Simulation summary

With rev-vdW-DF2, we obtain for 1L-WS2 on 1L-MoS2 (R-type, AbA CaC) (atomic planes lettered upward, capitals mark anions, mismatch taken up by strain, field D/ε0 applied normal to the layers, positive when directed upward, atomic coordinates frozen) (remark: not checked against measurements) an energy difference ΔE with respect to the AbA BcB stacking order at -2 V/nm of 0.20 meV per unit cell, an energy difference ΔE with respect to the AbA BcB stacking order at -1 V/nm of -0.40 meV per unit cell, an energy difference ΔE with respect to the AbA BcB stacking order at -0.4 V/nm of -0.75 meV per unit cell, an energy difference ΔE with respect to the AbA BcB stacking order at 0 V/nm of -0.99 meV per unit cell, an energy difference ΔE with respect to the AbA BcB stacking order at 0.4 V/nm of -1.23 meV per unit cell and an energy difference ΔE with respect to the AbA BcB stacking order at 1 V/nm of -1.58 meV per unit cell. With rev-vdW-DF2, we obtain for a 0°-aligned MoS2 homobilayer with a lateral offset midway between those of AbA BcB and AbA CaC stacking (notation starts at the bottom, capitals mark anions, subject to a perpendicular field D/ε0, positive when directed upward, structure kept fixed) (remark: not checked against measurements) an energy difference ΔE with respect to the AbA BcB stacking order at -2 V/nm of 16.79 meV per unit cell, an energy difference ΔE with respect to the AbA BcB stacking order at -1 V/nm of 16.50 meV per unit cell, an energy difference ΔE with respect to the AbA BcB stacking order at -0.4 V/nm of 16.33 meV per unit cell, an energy difference ΔE with respect to the AbA BcB stacking order at 0 V/nm of 16.21 meV per unit cell, an energy difference ΔE with respect to the AbA BcB stacking order at 0.4 V/nm of 16.09 meV per unit cell and an energy difference ΔE with respect to the AbA BcB stacking order at 1 V/nm of 15.90 meV per unit cell.